Ba2BiTaO6 (space group R-3), Pt substituting for Bi, 1 in 4 by LC-ωPBE -> calculated gap between filled and empty levels 0.000 eV, net spin moment of the cell 1 μB, largest spin moment on one atom 0.860 μB